With HSE, we obtain for Cd30SnSe16S16 (Cm, #8) a calculated VBM–CBM gap of 1.42 eV.

Calculations on Na20Ag3CuGe8Se28 (P2) with HSEsol yield a calculated VBM–CBM gap of 2.01 eV.

Calculations on Ca2GeO4 (calcium orthogermanate) (Pnma, #62) with HSE yield a calculated VBM–CBM gap of 5.44 eV.

Calculations on Mg2NiO3 (P4/mmm, #123) with HSE yield a calculated VBM–CBM gap of 4.93 eV.

With r²SCAN, we obtain for TiFeOsSi (F-43m, #216) a calculated VBM–CBM gap of 0.59 eV.

Calculations on BaGeF6 (barium hexafluorogermanate) (R-3m, #166) with r²SCAN yield a calculated VBM–CBM gap of 7.06 eV.

Calculations on PaVO5 (Pnma, #62) with DD-r2SCANH with spin-orbit coupling yield a calculated VBM–CBM gap of 5.33 eV.

With HSE, we obtain for HgIn2O4 (Fd-3m, #227) a calculated VBM–CBM gap of 1.67 eV.